DFT results

trigonal MgBe₂As₂ in #164 by r²SCAN+rVV10 → calculated hydrostatic band-gap deformation potential (∂Eg/∂ ln V) 1.10 eV, hydrostatic pressure coefficient of Eg -13.3 meV per GPa, calculated direct-gap volume deformation potential aV -3.18 eV
tetragonal RbCaBi in #129 by r²SCAN+rVV10 → calculated hydrostatic band-gap deformation potential (∂Eg/∂ ln V) -3.41 eV, hydrostatic pressure coefficient of Eg 182.4 meV per GPa, calculated direct-gap volume deformation potential aV -3.60 eV
rhombohedral Rb₃BiF₆ in #146 by r²SCAN → calculated hydrostatic band-gap deformation potential (∂Eg/∂ ln V) -0.04 eV, hydrostatic pressure coefficient of Eg 2.0 meV per GPa, calculated direct-gap volume deformation potential aV 0.03 eV
orthorhombic RbBi₂F₇ in #35 by r²SCAN → calculated hydrostatic band-gap deformation potential (∂Eg/∂ ln V) 3.86 eV, hydrostatic pressure coefficient of Eg -129.2 meV per GPa, calculated direct-gap volume deformation potential aV -1.94 eV
Cs3ScBr6 in Fm-3m by r²SCAN+rVV10 → calculated hydrostatic band-gap deformation potential (∂Eg/∂ ln V) -0.99 eV, hydrostatic pressure coefficient of Eg 60.0 meV per GPa, calculated direct-gap volume deformation potential aV -1.02 eV
chalcopyrite CuGaS2 in I-42d by r²SCAN+rVV10 → calculated hydrostatic band-gap deformation potential (∂Eg/∂ ln V) -5.51 eV, hydrostatic pressure coefficient of Eg 61.6 meV per GPa, calculated direct-gap volume deformation potential aV -5.51 eV
tetragonal Rb₂LiTaO₄ in #82 by r²SCAN+rVV10 → calculated hydrostatic band-gap deformation potential (∂Eg/∂ ln V) -4.84 eV, hydrostatic pressure coefficient of Eg 114.2 meV per GPa, calculated direct-gap volume deformation potential aV -4.84 eV
tetragonal LaOF in P4/nmm by r²SCAN → calculated hydrostatic band-gap deformation potential (∂Eg/∂ ln V) -1.58 eV, hydrostatic pressure coefficient of Eg 13.8 meV per GPa, calculated direct-gap volume deformation potential aV -1.58 eV
monoclinic SbC₂F₃ in #6 by r²SCAN+rVV10 → calculated hydrostatic band-gap deformation potential (∂Eg/∂ ln V) -1.11 eV, hydrostatic pressure coefficient of Eg 41.4 meV per GPa, calculated direct-gap volume deformation potential aV -1.11 eV
monoclinic calcium titanium silicate in #15 by r²SCAN → calculated hydrostatic band-gap deformation potential (∂Eg/∂ ln V) -3.10 eV, hydrostatic pressure coefficient of Eg 23.6 meV per GPa, calculated direct-gap volume deformation potential aV -2.25 eV
β-lithium nitride by r²SCAN → calculated hydrostatic band-gap deformation potential (∂Eg/∂ ln V) -0.05 eV, hydrostatic pressure coefficient of Eg 0.7 meV per GPa, calculated direct-gap volume deformation potential aV -0.39 eV
AgI in Fm-3m by r²SCAN+rVV10 → calculated hydrostatic band-gap deformation potential (∂Eg/∂ ln V) 2.90 eV, hydrostatic pressure coefficient of Eg -67.1 meV per GPa, calculated direct-gap volume deformation potential aV -4.44 eV